Relaxed structures from a DFT study of Nb on Si's site at the C core of the basal 90° Shockley partial in SiC (P63mc)

They can include metastable forms and reference structures, such as a clean host or a free molecule. Learned potentials proposed many of the starting structures, and made any amorphous part.

The defect in the dipole's cell (C448NbSi447, net moment 1 μB), relaxed in r2SCAN:
896
Lattice="19.5527 -20.1928 -1.5565 17.7566 20.1928 1.5522 0 0 12.3107" pbc="T T T"
Si 8.972 -2.384 -0.173
C 8.891 -5.505 -0.058
C 17.577 -17.966 -0.019
Si 19.37 -17.343 -0.017
C 19.455 -15.45 -0.016
Si 15.939 -14.795 -0.015
Si 21.244 -14.824 -0.017
C 15.97 -12.905 -0.013
C 21.284 -12.92 -0.016
Si 14.206 -12.275 -0.013
Si 19.513 -12.288 -0.015
Si 24.853 -12.306 -0.021
C 14.205 -10.402 -0.012
C 19.521 -10.395 -0.013
C 24.866 -10.395 -0.015
Si 12.43 -9.792 -0.013
Si 17.743 -9.765 -0.012
Si 23.084 -9.754 -0.014
Si 28.433 -9.758 -0.016
C 12.413 -7.918 -0.017
C 17.721 -7.873 -0.01
C 23.076 -7.843 -0.01
C 28.441 -7.829 -0.01
Si 8.884 -7.354 -0.032
Si 14.172 -7.283 -0.01
Si 19.49 -7.24 -0.009
Si 24.858 -7.196 -0.009
Si 30.234 -7.204 -0.018
C 14.132 -5.406 -0.007
C 19.437 -5.35 -0.007
C 24.828 -5.284 -0.004
C 30.259 -5.287 -0.022
Si 10.646 -4.887 -0.014
Si 5.409 -4.799 -0.013
Si 15.876 -4.748 -0.005
Si 21.202 -4.705 -0.009
Si 32.079 -4.689 -0.014
Si 26.618 -4.617 0.03
C 10.652 -3.055 -0.002
C 5.485 -2.881 -0.006
C 15.776 -2.857 0.002
C 21.086 -2.81 -0.011
C 32.16 -2.784 -0.02
Si 3.731 -2.271 -0.001
Si 13.992 -2.254 0.006
Si 19.267 -2.197 -0.004
Si 24.641 -2.115 0.012
Si 30.372 -2.107 -0.031
C 3.862 -0.421 0.021
C 13.788 -0.366 0.029
C 19.057 -0.312 -0.001
C 36.001 -0.306 -0.011
C 26.562 -2.683 0.09
Si 11.994 0.229 0.074
Nb 5.91 0.127 0.236
Si 27.168 0.538 0.37
Si 9.414 0.198 1.232
C 8.094 -3.034 1.386
Si 25.078 0.535 1.404
C 8.966 2.093 1.419
C 20.229 -17.98 1.526
C 22.12 -15.465 1.523
C 16.806 -15.432 1.523
Si 18.584 -14.808 1.522
Si 23.92 -14.843 1.52
C 13.326 -12.883 1.527
C 18.623 -12.912 1.523
C 23.953 -12.932 1.521
Si 16.857 -12.281 1.524
Si 22.178 -12.292 1.523
C 11.549 -10.411 1.527
C 16.86 -10.398 1.526
C 22.19 -10.392 1.525
C 27.54 -10.405 1.522
Si 9.773 -9.809 1.525
Si 15.085 -9.777 1.527
Si 20.408 -9.761 1.527
Si 25.761 -9.752 1.524
C 9.766 -7.944 1.514
C 15.064 -7.894 1.527
C 20.391 -7.861 1.529
C 25.762 -7.829 1.529
Si 11.532 -7.328 1.528
Si 16.825 -7.257 1.53
Si 22.167 -7.224 1.529
Si 27.548 -7.186 1.534
C 6.259 -5.45 1.519
C 11.513 -5.468 1.532
C 16.774 -5.371 1.533
C 22.118 -5.33 1.531
C 27.556 -5.266 1.546
Si 8.038 -4.882 1.467
Si 13.245 -4.789 1.532
Si 18.528 -4.726 1.533
Si 23.892 -4.675 1.533
Si 29.383 -4.655 1.531
C 2.874 -2.89 1.549
C 13.174 -2.898 1.544
C 18.414 -2.833 1.535
C 23.775 -2.78 1.535
C 29.452 -2.758 1.531
Si 11.404 -2.314 1.532
Si 16.612 -2.217 1.543
Si 21.939 -2.174 1.533
Si 33.113 -2.174 1.524
C 21.693 -0.292 1.531
C 33.355 -0.281 1.497
Si 19.894 0.329 1.541
Si 35.155 0.335 1.519
Si 29.923 0.395 1.522
C 3.354 2.19 1.536
C 19.725 2.221 1.543
Si 5.188 2.805 1.528
Si 10.754 2.756 1.519
Si 16.155 2.821 1.547
Si 21.469 2.865 1.54
Si 31.856 2.894 1.541
C 5.248 4.711 1.539
C 10.691 4.661 1.532
C 16.069 4.712 1.543
C 21.396 4.75 1.545
C 31.92 4.78 1.54
Si 7.061 5.314 1.507
Si 12.472 5.316 1.541
Si 17.839 5.355 1.543
Si 28.425 5.458 1.547
C 7.079 7.236 1.526
C 12.445 7.227 1.541
C 17.798 7.25 1.543
C 23.119 7.283 1.547
C 28.426 7.322 1.542
Si 10.657 7.859 1.538
Si 16.013 7.869 1.543
Si 21.342 7.887 1.544
Si 26.651 7.916 1.548
C 10.659 9.776 1.542
C 16.006 9.764 1.543
C 21.329 9.765 1.542
C 26.643 9.777 1.54
Si 14.229 10.402 1.543
Si 19.558 10.396 1.543
Si 24.867 10.384 1.541
C 14.25 12.309 1.545
C 19.572 12.288 1.543
C 24.866 12.253 1.537
Si 16.038 12.928 1.545
Si 21.348 12.901 1.542
C 16.093 14.822 1.546
C 21.389 14.787 1.542
Si 17.888 15.446 1.546
C 17.999 17.343 1.55
Si 16.25 17.993 1.547
Si 6.402 -2.371 1.564
Si 27.659 -2.092 1.606
C 11.17 -0.423 1.596
C 1.317 -0.321 1.555
C 16.393 -0.331 1.56
Si 3.12 0.298 1.552
Si 14.572 0.284 1.586
C 14.383 2.178 1.552
C 30.081 2.288 1.556
C 24.91 2.387 1.551
Si 26.661 2.992 1.601
C 26.664 4.847 1.573
Si 23.147 5.404 1.551
C 28.153 -0.239 1.736
C 6.917 -0.551 1.936
C 8.371 -0.566 2.57
Si 8.849 -2.383 2.939
Si 8.885 -7.344 3.05
C 8.885 -5.484 3.029
Si 24.682 -2.119 3.044
C 24.409 -0.236 3.001
C 30.816 -0.249 3.012
Si 22.554 0.36 3.049
Si 32.559 0.361 3.048
Si 7.946 2.722 2.976
C 7.957 4.644 3.027
C 17.572 -17.964 3.06
Si 19.364 -17.339 3.062
C 19.451 -15.447 3.062
Si 15.949 -14.782 3.063
Si 21.24 -14.821 3.06
C 15.977 -12.897 3.065
C 21.282 -12.919 3.061
Si 14.209 -12.277 3.067
Si 19.511 -12.287 3.063
Si 24.855 -12.307 3.057
C 14.207 -10.405 3.067
C 19.52 -10.395 3.065
C 24.867 -10.395 3.063
Si 12.433 -9.796 3.065
Si 17.742 -9.767 3.066
Si 23.084 -9.754 3.064
Si 28.433 -9.758 3.063
C 12.419 -7.928 3.062
C 17.72 -7.874 3.068
C 23.076 -7.843 3.067
C 28.441 -7.829 3.073
Si 14.174 -7.285 3.065
Si 19.489 -7.241 3.069
Si 24.858 -7.198 3.067
Si 30.234 -7.204 3.074
C 14.135 -5.408 3.068
C 19.435 -5.352 3.072
C 24.831 -5.288 3.069
C 30.261 -5.288 3.082
Si 5.409 -4.823 3.072
Si 10.63 -4.843 3.057
Si 15.876 -4.747 3.073
Si 21.199 -4.707 3.07
Si 32.085 -4.697 3.072
Si 26.621 -4.619 3.075
C 10.602 -2.956 3.068
C 5.496 -2.946 3.085
C 15.773 -2.854 3.08
C 21.08 -2.815 3.071
C 32.179 -2.802 3.075
C 26.57 -2.687 3.077
Si 3.786 -2.252 3.074
Si 13.984 -2.249 3.09
Si 19.264 -2.199 3.075
Si 30.409 -2.111 3.068
C 3.99 -0.351 3.085
C 13.704 -0.367 3.145
C 19.047 -0.315 3.074
C 35.989 -0.303 3.073
Si 0.489 0.322 3.091
Si 17.248 0.311 3.087
C 6.07 2.145 3.069
C 11.665 2.119 3.091
C 17.071 2.204 3.083
C 22.354 2.247 3.081
C 32.708 2.255 3.073
C 27.525 2.378 3.147
Si 2.488 2.831 3.081
Si 13.456 2.782 3.092
Si 18.826 2.843 3.08
Si 24.07 2.93 3.101
Si 34.483 2.871 3.071
Si 29.275 2.999 3.091
C 13.379 4.681 3.082
C 18.742 4.73 3.081
C 24.03 4.801 3.101
C 29.299 4.851 3.081
Si 9.761 5.281 3.065
Si 15.158 5.335 3.083
Si 20.501 5.374 3.083
Si 25.782 5.445 3.107
Si 31.07 5.436 3.079
C 9.759 7.211 3.074
C 15.123 7.239 3.082
C 20.463 7.263 3.082
C 25.77 7.311 3.091
Si 7.979 7.867 3.069
Si 13.334 7.861 3.082
Si 18.683 7.878 3.081
Si 23.994 7.904 3.086
Si 29.31 7.918 3.082
C 13.332 9.768 3.082
C 18.672 9.765 3.081
C 23.983 9.771 3.08
Si 11.553 10.421 3.081
Si 16.898 10.398 3.082
Si 22.211 10.391 3.081
C 11.568 12.345 3.084
C 16.917 12.295 3.083
C 22.218 12.271 3.08
Si 18.697 12.915 3.083
Si 23.991 12.87 3.075
Si 13.365 12.951 3.083
C 18.748 14.802 3.085
C 13.409 14.851 3.083
Si 20.531 15.417 3.089
Si 15.219 15.466 3.085
C 15.324 17.365 3.085
Si 18.899 17.974 3.095
Si 11.827 0.218 3.194
Si 5.789 0.259 3.193
Si 27.873 0.565 3.441
Si 8.375 0.207 4.34
C 8.065 -3.013 4.513
Si 29.966 0.541 4.47
C 8.802 2.081 4.51
C 20.228 -17.978 4.598
Si 22.034 -17.357 4.601
C 22.118 -15.462 4.597
C 16.803 -15.434 4.602
Si 18.583 -14.808 4.602
Si 23.917 -14.842 4.593
C 13.323 -12.89 4.606
C 18.622 -12.912 4.603
C 23.952 -12.932 4.595
Si 16.857 -12.281 4.605
Si 22.177 -12.292 4.599
C 11.551 -10.412 4.604
C 16.86 -10.397 4.606
C 22.19 -10.392 4.603
C 27.539 -10.407 4.599
Si 9.774 -9.811 4.601
Si 15.085 -9.775 4.605
Si 20.409 -9.76 4.604
Si 25.761 -9.75 4.602
C 9.767 -7.948 4.588
C 15.063 -7.891 4.606
C 20.393 -7.859 4.607
C 25.76 -7.827 4.607
Si 11.531 -7.327 4.594
Si 16.824 -7.256 4.608
Si 22.17 -7.221 4.607
Si 27.543 -7.177 4.612
C 6.26 -5.466 4.601
C 11.513 -5.465 4.59
C 16.773 -5.371 4.611
C 22.125 -5.324 4.608
C 27.533 -5.242 4.624
Si 8.024 -4.874 4.566
Si 13.253 -4.801 4.609
Si 18.527 -4.726 4.611
Si 23.903 -4.668 4.606
Si 29.337 -4.604 4.607
C 2.89 -2.865 4.615
C 13.191 -2.92 4.621
C 18.413 -2.833 4.614
C 23.809 -2.765 4.599
C 29.334 -2.63 4.603
Si 11.426 -2.371 4.638
Si 6.384 -2.298 4.618
Si 16.614 -2.217 4.62
Si 21.95 -2.172 4.603
Si 33.123 -2.174 4.606
C 1.36 -0.318 4.63
C 16.408 -0.331 4.626
C 21.693 -0.292 4.58
C 33.354 -0.282 4.604
Si 14.6 0.286 4.644
Si 19.892 0.328 4.603
Si 35.15 0.338 4.613
Si 25.118 0.387 4.599
C 3.367 2.19 4.624
C 14.4 2.18 4.626
C 19.72 2.22 4.617
C 24.957 2.285 4.632
C 30.139 2.391 4.619
Si 10.688 2.686 4.603
Si 5.2 2.793 4.625
Si 16.163 2.825 4.622
Si 21.462 2.865 4.617
Si 31.89 2.937 4.614
C 10.657 4.621 4.611
C 5.255 4.696 4.614
C 16.073 4.714 4.62
C 21.393 4.751 4.621
C 26.662 4.834 4.649
C 31.94 4.809 4.616
Si 7.064 5.298 4.587
Si 12.454 5.297 4.617
Si 17.841 5.356 4.62
Si 23.14 5.417 4.627
Si 28.426 5.447 4.63
C 7.081 7.226 4.603
C 12.437 7.217 4.618
C 17.8 7.251 4.621
C 23.115 7.291 4.624
C 28.426 7.316 4.623
Si 10.653 7.856 4.614
Si 16.014 7.87 4.62
Si 21.34 7.89 4.622
Si 26.651 7.914 4.627
C 10.658 9.775 4.618
C 16.007 9.765 4.62
C 21.327 9.767 4.62
C 26.644 9.774 4.617
Si 14.229 10.405 4.62
Si 19.557 10.395 4.621
Si 24.869 10.384 4.618
C 14.25 12.311 4.622
C 19.571 12.285 4.621
C 24.868 12.255 4.613
Si 16.039 12.929 4.622
Si 21.346 12.894 4.621
C 16.092 14.823 4.623
C 21.389 14.773 4.623
Si 17.887 15.448 4.625
C 17.995 17.346 4.631
Si 16.246 17.994 4.627
Si 27.378 -2.063 4.672
C 6.615 -0.4 4.716
Si 3.183 0.299 4.65
Si 26.668 2.973 4.675
C 11.034 -0.54 4.848
C 26.892 -0.232 4.798
C 9.501 -0.557 5.553
Si 8.981 -2.389 5.988
C 17.576 -17.965 6.135
Si 19.367 -17.34 6.138
C 19.454 -15.448 6.139
Si 15.939 -14.795 6.141
Si 21.242 -14.822 6.139
C 15.97 -12.905 6.142
C 21.283 -12.919 6.139
Si 14.206 -12.276 6.143
Si 19.512 -12.287 6.141
Si 24.853 -12.305 6.133
C 14.205 -10.402 6.143
C 19.521 -10.395 6.143
C 24.866 -10.394 6.14
Si 12.43 -9.792 6.143
Si 17.743 -9.765 6.144
Si 23.084 -9.753 6.142
Si 28.433 -9.758 6.138
C 12.413 -7.919 6.141
C 17.721 -7.873 6.146
C 23.076 -7.843 6.145
C 28.441 -7.829 6.145
Si 8.885 -7.357 6.125
Si 14.173 -7.284 6.146
Si 19.49 -7.24 6.146
Si 24.857 -7.196 6.146
Si 30.233 -7.204 6.137
C 8.893 -5.508 6.1
C 19.437 -5.35 6.149
C 30.258 -5.287 6.133
Si 10.648 -4.891 6.143
Si 5.408 -4.814 6.136
Si 21.202 -4.705 6.147
Si 32.078 -4.689 6.141
C 5.49 -2.928 6.138
C 21.086 -2.81 6.145
C 32.158 -2.784 6.135
Si 30.371 -2.107 6.124
C 24.232 -0.261 6.103
C 36.006 -0.304 6.141
C 30.636 -0.215 6.076
Si 22.489 0.351 6.13
Si 32.489 0.372 6.12
C 11.693 2.121 6.146
Si 7.955 2.727 6.093
C 7.959 4.649 6.125
Si 9.761 5.285 6.145
Si 7.978 7.866 6.146
C 14.133 -5.407 6.151
C 24.828 -5.284 6.152
Si 15.877 -4.749 6.152
Si 26.617 -4.617 6.185
C 10.659 -3.06 6.157
C 15.778 -2.858 6.16
C 26.562 -2.683 6.246
Si 13.995 -2.255 6.165
Si 3.789 -2.238 6.159
Si 19.267 -2.197 6.151
Si 24.641 -2.115 6.167
C 13.791 -0.367 6.188
C 4.054 -0.345 6.212
C 19.057 -0.312 6.154
Si 11.999 0.228 6.235
Si 0.494 0.323 6.155
Si 17.243 0.311 6.168
C 6.098 2.148 6.179
C 17.07 2.204 6.164
C 22.345 2.246 6.152
C 32.696 2.257 6.151
C 27.513 2.354 6.226
Si 13.469 2.795 6.156
Si 18.826 2.841 6.16
Si 24.065 2.934 6.154
Si 29.267 2.947 6.174
Si 34.478 2.869 6.153
C 13.384 4.689 6.157
C 18.742 4.729 6.16
C 24.028 4.803 6.159
C 29.293 4.82 6.167
Si 15.162 5.339 6.157
Si 20.501 5.373 6.161
Si 25.782 5.442 6.181
Si 31.063 5.425 6.158
C 9.76 7.213 6.152
C 15.125 7.24 6.158
C 20.464 7.262 6.161
C 25.769 7.31 6.168
Si 13.335 7.86 6.156
Si 18.683 7.877 6.16
Si 23.994 7.903 6.163
Si 29.311 7.919 6.16
C 13.334 9.766 6.157
C 18.672 9.764 6.16
C 23.984 9.769 6.158
Si 11.555 10.416 6.158
Si 16.898 10.398 6.159
Si 22.211 10.388 6.159
C 11.573 12.333 6.162
C 16.918 12.297 6.16
C 22.218 12.267 6.158
Si 13.368 12.948 6.162
Si 18.699 12.917 6.16
Si 23.992 12.862 6.155
C 13.415 14.848 6.165
C 18.752 14.807 6.161
Si 20.538 15.429 6.161
Si 15.221 15.465 6.163
C 15.329 17.363 6.166
Si 18.91 17.979 6.168
Si 5.936 0.25 6.282
Si 27.168 0.538 6.525
Si 9.422 0.207 7.365
C 8.071 -3.032 7.527
Si 8.03 -4.88 7.619
C 33.352 -0.281 7.649
Si 25.078 0.535 7.559
C 8.973 2.099 7.569
C 20.227 -17.98 7.678
Si 22.039 -17.361 7.682
C 22.119 -15.464 7.678
C 16.806 -15.433 7.679
Si 18.584 -14.808 7.678
Si 23.919 -14.843 7.672
C 13.326 -12.883 7.682
C 18.623 -12.912 7.679
C 23.953 -12.932 7.673
Si 16.857 -12.281 7.68
Si 22.178 -12.292 7.678
C 11.549 -10.411 7.683
C 16.86 -10.398 7.682
C 22.19 -10.392 7.681
C 27.54 -10.405 7.677
Si 9.773 -9.809 7.681
Si 15.085 -9.777 7.683
Si 20.408 -9.761 7.682
Si 25.76 -9.751 7.679
C 9.766 -7.944 7.671
C 15.064 -7.894 7.683
C 20.391 -7.861 7.685
C 25.762 -7.829 7.684
Si 11.531 -7.327 7.685
Si 16.825 -7.257 7.686
Si 22.167 -7.224 7.684
Si 27.548 -7.186 7.689
C 6.257 -5.459 7.673
C 11.511 -5.466 7.691
C 16.774 -5.371 7.69
C 22.119 -5.33 7.687
C 27.555 -5.266 7.701
Si 13.244 -4.788 7.689
Si 18.528 -4.726 7.688
Si 23.892 -4.675 7.689
Si 29.383 -4.655 7.686
C 2.883 -2.873 7.687
C 13.172 -2.897 7.703
C 18.415 -2.833 7.691
C 23.775 -2.78 7.691
C 29.452 -2.758 7.686
Si 6.373 -2.356 7.678
Si 11.401 -2.311 7.69
Si 16.613 -2.216 7.7
Si 21.939 -2.174 7.689
Si 33.112 -2.173 7.677
C 1.333 -0.318 7.692
C 16.395 -0.331 7.717
C 21.693 -0.292 7.686
Si 3.139 0.303 7.703
Si 14.575 0.285 7.743
Si 19.894 0.329 7.697
Si 35.151 0.337 7.669
Si 29.923 0.395 7.677
C 3.35 2.196 7.695
C 14.385 2.178 7.708
C 19.725 2.221 7.698
C 30.081 2.289 7.712
C 24.91 2.387 7.707
Si 5.178 2.809 7.69
Si 10.757 2.76 7.673
Si 16.156 2.822 7.702
Si 21.469 2.865 7.695
Si 31.856 2.894 7.696
C 5.247 4.707 7.685
C 10.69 4.663 7.687
C 16.069 4.713 7.698
C 21.396 4.75 7.7
C 26.664 4.847 7.728
C 31.92 4.78 7.696
Si 7.056 5.313 7.662
Si 12.472 5.318 7.695
Si 17.839 5.355 7.698
Si 23.147 5.404 7.706
Si 28.426 5.458 7.702
C 7.078 7.234 7.681
C 12.445 7.228 7.696
C 17.799 7.25 7.698
C 23.119 7.283 7.703
C 28.426 7.322 7.698
Si 10.655 7.856 7.693
Si 16.014 7.87 7.698
Si 21.342 7.886 7.7
Si 26.651 7.915 7.704
C 10.658 9.774 7.696
C 16.007 9.765 7.698
C 21.329 9.764 7.698
C 26.644 9.775 7.695
Si 14.229 10.402 7.698
Si 19.558 10.395 7.698
Si 24.868 10.381 7.697
C 24.867 12.248 7.693
C 14.25 12.309 7.7
C 19.572 12.285 7.698
Si 16.039 12.929 7.7
Si 21.347 12.897 7.696
C 16.093 14.823 7.701
C 21.389 14.779 7.696
Si 17.889 15.448 7.701
C 18 17.345 7.703
Si 16.251 17.994 7.701
Si 27.659 -2.092 7.762
C 11.168 -0.42 7.76
Si 26.661 2.992 7.757
C 6.753 -0.52 7.888
C 28.153 -0.239 7.892
C 8.282 -0.525 8.616
Si 8.809 -2.355 9.067
Si 7.945 2.726 9.122
C 17.572 -17.965 9.216
Si 19.365 -17.343 9.217
C 19.452 -15.449 9.217
Si 15.949 -14.782 9.219
Si 21.242 -14.822 9.216
C 15.977 -12.897 9.22
C 21.282 -12.919 9.217
Si 14.209 -12.278 9.222
Si 19.511 -12.288 9.219
Si 24.855 -12.308 9.211
C 14.207 -10.405 9.222
C 19.52 -10.395 9.221
C 24.867 -10.396 9.218
Si 12.433 -9.796 9.221
Si 17.742 -9.767 9.222
Si 23.084 -9.754 9.22
Si 28.433 -9.757 9.219
C 12.419 -7.928 9.218
C 17.72 -7.874 9.224
C 23.076 -7.843 9.223
C 28.441 -7.828 9.228
Si 8.883 -7.34 9.205
Si 14.175 -7.284 9.221
Si 19.489 -7.241 9.224
Si 24.858 -7.198 9.223
Si 30.234 -7.204 9.229
C 8.879 -5.48 9.182
C 14.135 -5.407 9.224
C 19.435 -5.352 9.227
C 24.831 -5.288 9.224
C 30.261 -5.288 9.238
Si 5.405 -4.821 9.218
Si 10.619 -4.832 9.21
Si 15.876 -4.746 9.229
Si 21.2 -4.707 9.226
Si 32.085 -4.697 9.227
Si 26.621 -4.619 9.23
C 5.487 -2.944 9.22
C 10.575 -2.937 9.218
C 15.773 -2.853 9.237
C 21.081 -2.815 9.226
C 32.179 -2.802 9.23
C 26.57 -2.687 9.233
Si 3.775 -2.251 9.225
Si 13.982 -2.247 9.246
Si 19.265 -2.199 9.231
Si 24.682 -2.119 9.199
Si 30.41 -2.111 9.223
C 3.955 -0.352 9.241
C 19.048 -0.315 9.229
C 35.983 -0.303 9.217
C 24.409 -0.236 9.156
C 30.816 -0.249 9.167
Si 0.48 0.321 9.228
Si 5.747 0.257 9.247
Si 17.25 0.312 9.243
Si 22.554 0.36 9.205
Si 32.559 0.361 9.203
C 6.067 2.143 9.207
C 11.668 2.123 9.244
C 17.072 2.205 9.239
C 22.354 2.247 9.237
C 32.708 2.255 9.228
Si 13.457 2.784 9.247
Si 18.826 2.844 9.235
Si 34.483 2.87 9.227
Si 29.276 2.999 9.247
C 7.956 4.648 9.18
C 13.38 4.683 9.236
C 18.742 4.731 9.236
C 29.299 4.851 9.237
Si 9.761 5.283 9.22
Si 15.159 5.336 9.238
Si 20.501 5.374 9.238
Si 31.07 5.436 9.235
C 9.759 7.212 9.23
C 15.123 7.239 9.237
C 20.463 7.262 9.238
C 25.77 7.311 9.247
Si 7.979 7.867 9.224
Si 13.335 7.862 9.236
Si 18.683 7.878 9.237
Si 23.994 7.903 9.242
Si 29.31 7.918 9.238
C 13.332 9.768 9.237
C 18.672 9.764 9.237
C 23.984 9.77 9.237
Si 11.553 10.421 9.235
Si 16.898 10.398 9.237
Si 22.211 10.389 9.236
C 11.568 12.345 9.239
C 16.918 12.296 9.238
C 22.217 12.268 9.234
Si 18.698 12.916 9.237
Si 23.99 12.866 9.23
Si 13.365 12.951 9.238
C 18.751 14.805 9.238
C 13.409 14.851 9.238
Si 20.536 15.425 9.236
Si 15.218 15.466 9.239
C 15.322 17.364 9.237
Si 18.905 17.978 9.241
C 13.705 -0.365 9.301
C 27.525 2.378 9.303
Si 24.07 2.93 9.256
C 24.03 4.801 9.256
Si 25.782 5.445 9.262
Si 11.828 0.223 9.351
Si 27.873 0.565 9.597
Si 8.346 0.227 10.44
Si 29.967 0.54 10.626
Si 23.921 -14.846 10.749
C 9.767 -7.945 10.742
Si 11.53 -7.323 10.748
C 11.508 -5.458 10.742
Si 8.022 -4.866 10.718
C 8.056 -3.004 10.661
Si 6.372 -2.301 10.742
C 6.587 -0.419 10.723
C 21.693 -0.292 10.736
C 8.805 2.09 10.652
Si 7.067 5.302 10.743
C 20.229 -17.982 10.754
Si 22.037 -17.362 10.754
C 22.12 -15.465 10.752
C 16.804 -15.435 10.758
Si 18.584 -14.81 10.758
C 13.322 -12.89 10.761
C 18.623 -12.913 10.758
C 23.954 -12.934 10.75
Si 16.857 -12.281 10.76
Si 22.179 -12.294 10.755
C 11.55 -10.411 10.76
C 16.86 -10.398 10.761
C 22.191 -10.393 10.758
C 27.54 -10.406 10.754
Si 9.774 -9.809 10.755
Si 15.085 -9.775 10.761
Si 20.409 -9.76 10.76
Si 25.761 -9.751 10.757
C 15.063 -7.891 10.761
C 20.393 -7.859 10.762
C 25.76 -7.828 10.762
Si 16.825 -7.256 10.763
Si 22.17 -7.222 10.762
Si 27.544 -7.177 10.767
C 6.254 -5.452 10.758
C 16.773 -5.371 10.766
C 22.125 -5.324 10.764
C 27.533 -5.242 10.78
Si 13.249 -4.798 10.762
Si 18.527 -4.726 10.766
Si 23.903 -4.668 10.762
Si 29.337 -4.604 10.763
C 2.873 -2.888 10.755
C 13.182 -2.917 10.773
C 18.413 -2.833 10.77
C 23.809 -2.765 10.754
C 29.335 -2.63 10.759
Si 11.414 -2.363 10.788
Si 16.614 -2.217 10.775
Si 21.95 -2.172 10.759
Si 33.124 -2.175 10.761
Si 27.378 -2.063 10.828
C 1.318 -0.321 10.765
C 16.409 -0.331 10.782
C 33.355 -0.283 10.758
Si 3.127 0.292 10.785
Si 14.601 0.288 10.8
Si 19.893 0.328 10.758
Si 35.152 0.336 10.766
Si 25.118 0.387 10.755
C 3.367 2.185 10.779
C 14.4 2.181 10.781
C 19.72 2.22 10.773
C 24.957 2.285 10.788
C 30.139 2.391 10.775
Si 10.689 2.689 10.754
Si 5.21 2.791 10.775
Si 16.163 2.825 10.778
Si 21.462 2.865 10.773
Si 31.89 2.936 10.77
Si 26.668 2.973 10.83
C 10.66 4.625 10.766
C 5.255 4.699 10.762
C 16.074 4.715 10.776
C 21.393 4.751 10.777
C 26.662 4.834 10.804
C 31.94 4.809 10.772
Si 12.456 5.298 10.771
Si 17.841 5.357 10.776
Si 23.14 5.417 10.783
Si 28.425 5.447 10.786
C 7.082 7.229 10.758
C 12.438 7.218 10.773
C 17.8 7.252 10.776
C 23.115 7.291 10.78
C 28.425 7.316 10.778
Si 10.655 7.86 10.769
Si 16.015 7.87 10.775
Si 21.339 7.89 10.777
Si 26.651 7.914 10.782
C 10.659 9.777 10.772
C 16.007 9.765 10.775
C 21.327 9.767 10.776
C 26.643 9.775 10.773
Si 14.229 10.405 10.775
Si 19.556 10.395 10.776
Si 24.868 10.386 10.775
C 14.249 12.311 10.777
C 19.57 12.284 10.776
C 24.866 12.257 10.771
Si 16.038 12.929 10.777
Si 21.345 12.894 10.773
C 16.091 14.823 10.777
C 21.386 14.772 10.772
Si 17.886 15.448 10.776
C 17.993 17.345 10.777
Si 16.244 17.994 10.777
C 11.021 -0.533 10.999
C 26.892 -0.232 10.953
C 9.469 -0.553 11.682
C 30.638 -0.216 12.232
Si 7.97 2.754 12.239
C 24.233 -0.261 12.259
Si 0.488 0.318 12.312
Si 17.243 0.311 12.324
Si 22.489 0.351 12.285
Si 32.492 0.371 12.276
C 11.691 2.122 12.3
C 6.142 2.24 12.323
C 17.069 2.204 12.32
C 22.345 2.246 12.307
C 32.697 2.256 12.307
Si 13.467 2.795 12.311
Si 18.826 2.841 12.315
Si 24.065 2.934 12.31
Si 29.267 2.947 12.329
Si 34.48 2.867 12.309
C 7.978 4.671 12.28
C 13.384 4.689 12.312
C 18.742 4.729 12.315
C 24.027 4.803 12.314
C 29.293 4.82 12.323
Si 9.769 5.297 12.3
Si 15.161 5.339 12.313
Si 20.501 5.373 12.316
Si 25.782 5.443 12.336
Si 31.063 5.425 12.313
C 9.765 7.221 12.307
C 15.125 7.24 12.313
C 20.463 7.262 12.316
C 25.769 7.31 12.323
Si 7.981 7.867 12.301
Si 13.335 7.86 12.311
Si 18.683 7.878 12.316
Si 23.994 7.903 12.319
Si 29.31 7.919 12.315
C 13.334 9.766 12.313
C 18.672 9.765 12.315
C 23.983 9.771 12.314
Si 11.555 10.416 12.313
Si 16.897 10.398 12.315
Si 22.211 10.39 12.314
C 11.573 12.333 12.317
C 16.916 12.295 12.316
C 22.217 12.271 12.313
Si 13.368 12.949 12.318
Si 18.696 12.915 12.315
Si 23.99 12.87 12.312
C 13.415 14.848 12.32
C 18.747 14.802 12.315
Si 20.53 15.418 12.309
Si 15.222 15.465 12.318
C 15.33 17.363 12.319
Si 18.898 17.975 12.316
C 27.513 2.354 12.381
